Computed values

Crystal & Case & Theory & Remark & Result \\
\hline
OH-terminated α-cristobalite SiO$_2$(101) with 4.9 OH nm⁻² as single silanols & reaction B-O-H* + SiH3(NiPr2) → B-O-SiH3* + HNiPr2 (next cycle's ligand exchange; following O-H* + BCl3 → O-BCl2* + HCl and then O-BCl2* + H2O → O-BCl(OH)* + HCl and then O-BCl(OH)* + H2O → O-B(OH)2* + HCl; the grafted B is bonded to one O of the surface), periodic cell with a 1.63 nm² cross section & r2SCAN+rVV10 & not checked against measurements & E(pre-reaction complex) − E(surface) − E(gas-phase reactant) -0.78 eV; ΔE from infinitely separated reactants to infinitely separated products -0.55 eV; ΔE$_{rxn}$ from separated reactants to products still adsorbed on the surface -0.95 eV; ΔE$_{des}$ (gaseous product) 0.40 eV \\
Ge(100)-(2×1) surface with one OH and one H per dimer (all OH on the same side of the dimer row) & etch step (*Ge)2(*GeH)Ge(OH) + HF(g) → (*Ge)2GeF(OH) + *GeH2 (HF breaking the Ge-Ge dimer bond), at the Ge whose 2.51 Å bond ruptures, initially bound to O at 1.80 Å and to Ge at 2.44, 2.45 and 2.51 Å, lateral cell area 1.28 nm² & HSE06-D3(BJ)//r2SCAN+rVV10 with a ωB97M-V cluster correction & not checked against measurements & E$_{ads}$ = E(surface + reactant) − E(surface) − E(reactant) -0.72 eV; energy change on forming the product from the separated reactants -0.59 eV \\
F/NH-terminated β-Si$_3$N$_4$(0001) (6.0 F/nm², 6.0 NH/nm²) & etch step (*N)2(*NH)SiF + CF4(g) → (*N)2SiF2 + *NH(CF3) (CF4 breaking the Si-N back bond (to *NH)), periodic slab with a lateral area of 1.50 nm² & RPBE//r2SCAN+rVV10 & not checked against measurements & E$_{ads}$ = E(surface + reactant) − E(surface) − E(reactant) 0.19 eV; energy change on forming the product from the separated reactants 3.96 eV; reaction energy from separated reactants to product at the most favorable site found 3.73 eV \\
Si(100)-(2×1) slab fully Cl-capped at the dimers, one Cl per dimer atom & etch step (*Ge)2(*SiCl)SiCl + Cl(g) → (*Ge)(*SiCl)SiCl2 + *Ge• (Cl• breaking the Si-Ge back bond, from the Si side; Ge in place of two of the site's Si neighbours), lateral cell area of 1.18 nm² & rev-vdW-DF2//r2SCAN+rVV10 & not checked against measurements; without the halogen atom's spin-orbit coupling & E$_{ads}$ of the reactant prior to reaction (more negative = stronger binding) -0.42 eV \\
clean m-ZrO$_2$(-111) & ligand transfer O* + COF2 → O-COF* + F*, which hands F to a top Zr atom (originally bonded to 6 O), lateral cell area of 1.33 nm² & rev-vdW-DF2//r2SCAN+rVV10 & not checked against measurements & E$_{ads}$ of the reactant prior to reaction (more negative = stronger binding) -1.49 eV; reaction energy from the separated reactants to the product, at the best site found -2.71 eV \\
Si0.5Ge0.5(100)-(2×1), with one H on each dimer atom & etch step (*Ge)2(*SiH)Ge• + CF3I(g) → (*Ge)2(*SiH)GeI + CF3(g) (the dangling bond taking I from CF3I), 1.22 nm² cell & RPBE//r2SCAN+rVV10 & not checked against measurements; one random arrangement of the alloy & E$_{ads}$ = E(surface + reactant) − E(surface) − E(reactant) 0.27 eV; relative energy of the separated products (separated reactants = 0) -0.16 eV; E(adsorbed products) − E(separated reactants) -0.14 eV; E$_{des}$ of the gaseous product -0.02 eV \\
amorphous Si$_2$N$_2$O with NH$_2$, OH and NH surface densities of 1.7, 3.4 and 3.4 nm⁻², respectively & etch step (*NH)(*O)SiF2 + H2O(g) → (*NH)SiF2(OH) + *OH (H2O breaking the Si-O back bond; once the site has reacted with 1 HF), at the Si coordinated before reaction to two F (1.58, 1.60 Å), one O (1.62 Å) and one N (1.68 Å), the 1.62 Å bond breaking, 1.18 nm² cell & HSE06-D3(BJ)//r2SCAN+rVV10 & not checked against measurements; one patch of a glass that a learned potential made; one site of one small amorphous model; the surface is metastable, as it has a lower form & E$_{ads}$ = E(surface + reactant) − E(surface) − E(reactant) -0.66 eV \\
α-Al$_2$O$_3$ (0001), clean surface & etch step SF6(g) → 3 F (each on 1 Al) + SF3 (near the surface, with no covalent bond to it), where the SF3 is held as a cation (SF6 breaking its S-F bond), lateral cell area of 1.37 nm² & r2SCAN+rVV10 & not checked against measurements & E$_{ads}$ of the reactant prior to reaction (more negative = stronger binding) -0.46 eV; energy of the product relative to the separated reactants -2.62 eV \\
C(111):H diamond & reaction SiH3(g) + H* → SiH4(g) (abstraction by a radical) at a surface C atom, 0.88 nm² slab cell & RPBE//r2SCAN+rVV10 & not checked against measurements & adsorption energy before reaction, E(adsorbed) − E(separated) 0.07 eV; reaction energy after desorption of the gaseous product, relative to the separated reactants 0.34 eV; reaction energy to the adsorbed product state, referenced to the separated reactants, before desorption 0.45 eV; energy required to desorb the gaseous product -0.12 eV \\
amorphous HfO$_2$ with a surface OH density of 6.7 nm⁻² & reaction O-AlMeCl* + H2O → O-AlCl(OH)* + CH4 (co-reactant's ligand exchange; following O-H* + AlMe2Cl → O-AlMeCl* + CH4; the grafted Al is bonded to one O and one OH of the surface), periodic cell with a 1.19 nm² cross section & r2SCAN+rVV10 & not checked against measurements; one patch of a glass that a learned potential made & E(pre-reaction complex) − E(surface) − E(gas-phase reactant) -0.84 eV; ΔE from infinitely separated reactants to infinitely separated products -1.85 eV; ΔE$_{rxn}$ from separated reactants to products still adsorbed on the surface -2.15 eV; ΔE$_{des}$ (gaseous product) 0.30 eV \\
hydrogen-covered InN(000-1) & reaction InCH3(g) + H* → InH(CH3)* (insertion in a surface bond) at a surface N atom, H coverage of 3/4 monolayer, surface supercell of 1.30 nm² & rev-vdW-DF2//r2SCAN+rVV10 & not checked against measurements & adsorption energy before reaction, E(adsorbed) − E(separated) -1.25 eV; E(product) − E(separated reactants) -0.55 eV \\
amorphous InGaZnO$_4$ with a surface OH density of 6.9 nm⁻² & reaction O-H* + InEt3 → O-InEt2* + C2H6 (first ligand exchange), periodic cell with a 1.16 nm² cross section & HSE06-D3(BJ)//r2SCAN+rVV10 & not checked against measurements; one patch of a glass that a learned potential made & E(pre-reaction complex) − E(surface) − E(gas-phase reactant) -1.57 eV; ΔE from infinitely separated reactants to infinitely separated products -2.35 eV; reaction energy from separated reactants to separated products at the most favorable site found -2.44 eV; ΔE$_{rxn}$ from separated reactants to products still adsorbed on the surface -2.70 eV; ΔE$_{des}$ (gaseous product) 0.35 eV \\